DFT results

OFR2 gives L12 TiPt$_{3}$ in Pm-3m (remark: doubtful: it includes the strain energy of another functional's geometry) an energy of formation of -0.89 eV per atom.
SCAN predicts that Sr$_{4}$CaCdN$_{2}$Bi$_{2}$ in P4/mmm (SL with (m, n) = (1, 1)) (remark: doubtful: it includes the strain energy of another functional's geometry) has an energy of formation of -0.92 eV per atom.
optB88-vdW gives Mg2Au4AlGa in P-3m1 (1 + 1 superlattice) (remark: doubtful: it includes the strain energy of another functional's geometry) an energy of formation of -0.49 eV per atom.
BEEF-vdW gives TiNbAl$_{2}$ in P4/mmm (SL with (m, n) = (2, 2)) an energy of formation of -0.36 eV per atom.
r2SCAN meta-GGA predicts that Ag$_{2}$ZnCdInGa in Pm (SL with (m, n) = (1, 1)) has an energy of formation of 0.05 eV per atom.
PET-OMAD-S (machine-learned potential) gives IrSi2 in C2/m an energy of formation of -0.57 eV per atom.
SevenNet-l3i5 (machine-learned potential) gives VCoNiSi$_{3}$ in R3m an energy of formation of -0.41 eV per atom.
TPSS predicts that WPt$_{2}$Pd$_{2}$ in C2/m (remark: doubtful: it includes the strain energy of another functional's geometry) has an energy of formation of -0.21 eV per atom.
MACE-MPA-0 (machine-learned potential) predicts that Cu$_{3}$AsSe$_{2}$S$_{2}$ in P-42m (SL with (m, n) = (2, 2)) has an energy of formation of -0.17 eV per atom.
r2SCAN-L gives OsCoSn4 in I422 (remark: doubtful: it includes the strain energy of another functional's geometry) an energy of formation of 0.10 eV per atom.
DFT (PBEsol) gives CuSbTe$_{2}$ in R-3m an energy of formation of 0.19 eV per atom.
r2SCAN meta-GGA predicts that TaIr$_{5}$ in Cmmm has an energy of formation of -0.46 eV per atom.
PET-OMat-S (machine-learned potential) predicts that AlGaSSe2 in Pmm2 (2 + 2 superlattice) has an energy of formation of -0.75 eV per atom.
MACE-MPA-0 (machine-learned potential) gives Ba$_{2}$SrMgSe$_{2}$S$_{2}$ in Pm (SL with (m, n) = (3, 3)) an energy of formation of -1.79 eV per atom.
N12 gives Hf$_{2}$Zr$_{2}$C$_{2}$SeS in P-6m2 (SL with (m, n) = (1, 1)) an energy of formation of -1.31 eV per atom.
DFT-LDA predicts that Zr6MnInBi in P-6 (remark: doubtful: it includes the strain energy of another functional's geometry) has an energy of formation of -0.27 eV per atom.
DFT-LDA predicts that Pt3Au in Pm-3m (remark: doubtful: it includes the strain energy of another functional's geometry) has an energy of formation of 0.09 eV per atom.
HSE06 hybrid DFT gives Ta$_{3}$Ti$_{3}$WIr$_{5}$ in Cmmm (SL with (m, n) = (2, 2)) an energy of formation of -0.72 eV per atom.
DFT (PBEsol) gives TiWRu$_{6}$Al$_{4}$ in Pmma (SL with (m, n) = (2, 2)) an energy of formation of -0.59 eV per atom.
SevenNet-0 (machine-learned potential) predicts that MoIrCo$_{2}$ in Ama2 has an energy of formation of -0.17 eV per atom.
DFT (PBEsol) predicts that GaVO$_{4}$ in I-4 has an energy of formation of -2.19 eV per atom.
r2SCAN meta-GGA gives LaAg2AlIn in I4mm (1 + 1 superlattice) an energy of formation of -0.39 eV per atom.
r2SCAN meta-GGA predicts that tetragonal TiIr has an energy of formation of -0.95 eV per atom.
LAK predicts that ZrAuGa in P63/mmc has an energy of formation of -0.55 eV per atom.